Calculated properties

Formula, System, Theory, Work function φ [eV]
Cr3Si-type triniobium aluminide, (2 1 0) face, DFT (PBEsol), 4.18